Calculated properties

Compound, Case, Functional, Remark, Result
R-3m SnSb2Te4(0001) on Pnma Ca2Ge(100), -, r²SCAN+rVV10, -, ideal work of separation 1.27 J m⁻²; shortest nearest-neighbor distance across the interface 2.69 Å; interfacial dipole energy 2.15 eV
interstitial H at the type-A CoSi2(111)/Si(111) interface, at a coverage of 0.65 × 10¹⁴ atoms cm⁻², r2SCAN meta-GGA, an idealized interface; this method failed its lab check, ΔΦ_Bn (doped − undoped) -0.01 eV